Computed values

We ran r2SCAN-D4//ωB97X-D3(BJ) on the gas-phase ion-pair process e⁻ + AlCl(NH₂) → AlCl⁺ + NH₂⁻ + e⁻ (remark: not checked against measurements) and found that its thermodynamic threshold energy at 0 K is 11.09 eV. When GaI₂⁺ formation from gas-phase GaFI₂ (e⁻ + GaFI₂ → GaI₂⁺ + F + 2e⁻) is calculated with ωB97M-V//ωB97X-D3(BJ) (remark: not checked against measurements), the thermodynamic threshold energy at 0 K is 12.44 eV. When C₂H₄⁺ formation from gas-phase CH₂FCH₂ (e⁻ + CH₂FCH₂ → C₂H₄⁺ + F + 2e⁻) (parent molecule: 2-fluoroethyl radical) is calculated with ωB97M-V//ωB97X-D3(BJ) (remark: not checked against measurements), the thermodynamic threshold energy at 0 K is 12.25 eV. When the gas-phase dissociative ionization e⁻ + MgCl(OSiMe3) → MgCl + OSiMe3⁺ (rearranged) + 2 e⁻ is calculated with ωB97M-V//ωB97X-D3(BJ) (remark: not checked against measurements), the thermodynamic threshold energy at 0 K is 10.91 eV. When the O⁻ + TaBr⁺ ion-pair channel of gas-phase TaOBr under electron impact is calculated with PBE0-D3(BJ)//ωB97X-D3(BJ) (remark: not checked against measurements; a ground state's spin is unsure), the thermodynamic threshold energy at 0 K is 13.81 eV. When the gas-phase dissociative electron attachment e⁻ + SiCpMe → SiCp + CH3⁻ is calculated with B2GP-PLYP-D3(BJ)//ωB97X-D3(BJ) (remark: not checked against measurements), the thermodynamic threshold energy at 0 K is 2.95 eV. We ran r2SCAN-D4//ωB97X-D3(BJ) on the gas-phase ion-pair formation e⁻ + Fe(CO)2 → Fe(CO)⁻ + CO⁺ + e⁻ (remark: not checked against measurements) and found that its thermodynamic threshold energy at 0 K is 14.48 eV. We ran CCSD(T)//ωB97X-D3(BJ) on the gas-phase dissociative electron attachment e⁻ + TeH(OEt) → TeH + OEt⁻ (remark: not checked against measurements) and found that its thermodynamic threshold energy at 0 K is 0.44 eV.